DFT results

With rev-vdW-DF2, we obtain for a neutral vanadium antisite on the tungsten site in cubic WV2 (Fd-3m) (24 atoms/cell) a density of states within about 0.4 eV of the Fermi energy of 0.627 states/eV per atom.
Calculations on a neutral calcium-site vacancy in tetragonal AlGa4Zn3Ca2 (P-4m2) (40 atoms/cell) with DFT (PBEsol) yield a density of states within about 0.4 eV of the Fermi energy of 0.301 states/eV per atom.
Calculations on a tin dopant on a tantalum site (site 1 of 2) in 4Hc-tantalum(IV) selenide (P6_3mc) (1 of 12 replaced) with BEEF-vdW yield a density of states within about 0.4 eV of the Fermi energy of 0.645 states/eV per atom.
With hybrid DFT (HSE06), we obtain for trigonal Zn8Zr3Sc (P3m1) a density of states within about 0.4 eV of the Fermi energy of 0.705 states/eV per atom.
With optB88-vdW, we obtain for a copper dopant on an iridium site in A15 IrMo3 (1 of 8 replaced) a density of states within about 0.4 eV of the Fermi energy of 1.024 states/eV per atom.
With r²SCAN+SOC, we obtain for tetragonal Al3Y5C4 (P4/mbm) a density of states within about 0.4 eV of the Fermi energy of 0.271 states/eV per atom.
Calculations on monoclinic Ga4YLaCa2Si4 (C2/m) with r²SCAN+SOC yield a density of states within about 0.4 eV of the Fermi energy of 0.336 states/eV per atom.
Calculations on a gallium dopant on a zinc site in monoclinic Zn2Ca3As4 (C2/m) (1 of 8 replaced) with DFT (PBEsol) yield a density of states within about 0.4 eV of the Fermi energy of 0.129 states/eV per atom.
With DFT-LDA, we obtain for a zirconium dopant on a hafnium site in monoclinic FeRu2HfC (P2/m) (1 of 6 replaced) a density of states within about 0.4 eV of the Fermi energy of 0.565 states/eV per atom.
Calculations on a platinum dopant on a nickel site in tetragonal NiPdGe (P4/nmm) (1 of 8 replaced) with hybrid DFT (HSE06) yield a density of states within about 0.4 eV of the Fermi energy of 0.146 states/eV per atom.
Calculations on a manganese dopant on an iridium site in cubic PdIrLa2 (Fm-3m) (1 of 8 replaced) with r²SCAN+rVV10 yield a density of states within about 0.4 eV of the Fermi energy of 0.614 states/eV per atom, a spin polarization ratio near the Fermi energy of -3.03 %, a total spin moment per cell of 3.721 Bohr magnetons and a maximum atom-resolved spin moment of 4.383 Bohr magnetons.
Calculations on rhombohedral In4Cu15FeMg4 (R3m) with DFT-LDA yield a density of states within about 0.4 eV of the Fermi energy of 0.483 states/eV per atom, a spin polarization ratio near the Fermi energy of -13.72 % and a maximum atom-resolved spin moment of 2.324 Bohr magnetons.